La3MnFeS7 in P63 by r2SCAN meta-GGA => E_f -1.89 eV per atom
K2HgSnSe4 in I-42m, tetragonal, (110) facet by r2SCAN meta-GGA (remark: may be polar) => surface energy γ 0.70 J m-2